DFT results

C10H12P2O4 in P-1 was studied in r2SCAN+D4, where its hole mass (harmonic mean over directions) equals 2.123 m_e.
the strontium copper tin antimonide SrCu2SnSb2 in P-3m1 was studied in PBEsol, where its lowest optical phonon at the zone centre (negative if imaginary) equals 32.00 cm⁻¹.
Within MACE-MPA-0 (machine-learned potential), the chromium indium fluoride CrInF6 in R-3 is found to have a bulk modulus of 29 GPa.
HfTaNb2Ni4Si8 in I4mm (spins alternating (110) planes) was studied in HSE06, where its density of states within about 0.4 eV of the Fermi level equals 0.327 states/eV per atom and its largest spin moment on one atom equals 0.098 μB.
Within r2SCAN, Ti4PtNiAl6 in Imm2 (-0.5% biaxial strain in the (001) plane) is found to have a lattice constant a of 3.867 Å, a lattice constant b of 3.887 Å, a lattice constant c of 23.89 Å, a density of 5.615 g/cm³, a mean distance to the nearest neighbour of 2.718 Å and a shortest distance from Ti to its first shell of neighbours of 2.690 Å.
W6Mo3Cr3C7N5 in P1 (under biaxial strain of -0.5% in the (001) plane) was studied in r2SCAN, where its density of states within about 0.4 eV of the Fermi level equals 0.316 states/eV per atom, its energy relative to the unstrained cell equals 1.173 meV/atom and its mean in-plane stress, positive in tension equals -3.905 GPa.
Within MS0, Rh4BiP3S4 in P1 (P1 configuration, 42% heteroatomic pairs) is found to have a mean electron mass of 1.72 m_e.
Ti4AuAsC2 in P-6m2 was studied in vdW-DF-cx (remark: doubtful: it includes the strain energy of another functional's geometry), where its energy of formation equals -0.9 eV/atom.
the cadmium mercury sulfide CdHg3S4 in R3m (-1.2% strain applied along the [11-20] axis) was studied in Stillinger-Weber (force field), where its energy relative to the unstrained cell equals 0.885 meV/atom and its uniaxial stress, positive in tension equals -0.948 GPa.
the manganese carbide Mn3C4 in Immm was studied in MACE-MPA-0 (machine-learned potential), where its energy of formation equals 0.5 eV/atom.
Within HSE06+D3, chalcostibite copper antimony disulphide is found to have a theoretical smallest direct gap of 1.827 eV and a median energy of the optical transitions of 4.557 eV. In experiments on it, the smallest direct gap is 1.6 eV (300 K, optical absorption).
Ni5Co2SiGe3 in P3m1 was studied in PBEsol+SOC, where its density of states within about 0.4 eV of the Fermi level equals 0.664 states/eV per atom.
the uranium tungsten boride UWB4 in Cmmm (+3% biaxial strain in (001), no Poisson relaxation) was studied in AM05+SOC (remark: doubtful), where its net moment equals 0.1 μB/atom.
the molybdenum arsenide Mo2As3 in C2/m (under biaxial strain of -1.6% in the (001) plane) was studied in r2SCAN, where its longest distance from Mo to its first shell of neighbours equals 3.260 Å and its strain normal to the (001) plane equals 0.815 %.
TiMo2Si3C6 in P3m1 was studied in r2SCAN, where its density equals 4.740 g/cm³, its mean distance to the nearest neighbour equals 1.934 Å, its lattice constant a equals 3.153 Å, its lattice constant c equals 16.12 Å and its mean distance from the Ti site to its 4 nearest neighbours equals 2.007 Å.
Within PET-OMat-S (machine-learned potential), LaAu2CdGa2 intermetallic in P-3m1 is found to have a bulk modulus of 77 GPa.
the yttrium scandium indium nitride YSc2In2N5 in I4/mmm was studied in HSE06, where its theoretical smallest direct gap equals 1.711 eV.
Within r2SCAN+D3(BJ), SbAs3Se2Te4 in Pm is found to have a mean distance from the As site to its 6 nearest neighbours of 2.833 Å.
Ba2SrAl2SnO9 in P-3m1 was studied in TM, where its density of states within about 0.4 eV of the Fermi level equals 0.707 states/eV per atom.
ScIn6GaN8 in P3m1 was studied in revTPSS (remark: doubtful: the gap is so narrow that the bands may be crossed or inverted), where its theoretical band gap equals 0.1 eV.
lanthanum pyrosilicate (La2Si2O7) in C2/m (pressure: 10 GPa) was studied in TASK, where its onset of strong absorption (10 per μm) equals 7.093 eV, its reflectance at 589 nm equals 6.996 %, its refractive index at 589 nm equals 1.719, its extinction coefficient at 589 nm equals 0.000, its refractive index at 193 nm equals 1.968 and its extinction coefficient at 193 nm equals 0.000. Experiment gives La2Si2O7 (phase not stated) at ambient pressure a refractive index of 1.762 (at 589 nm, greatest principal value).
the hafnium tungsten nitride Hf3WN6 in Cmc2_1 was studied in r2SCAN0, where its theoretical band gap equals 3.7 eV.
Within r2SCAN, Y3ScGeBiS2 in Pm is found to have an energy of formation of -1.6 eV/atom.
Within LDA+U, the cesium rubidium iron fluoride Cs2RbFeF6 in I4/m (non-spin-polarized) (remark: doubtful: it includes the strain energy of another functional's geometry) is found to have an energy relative to the ferromagnetic start of 2543 meV per Fe atom.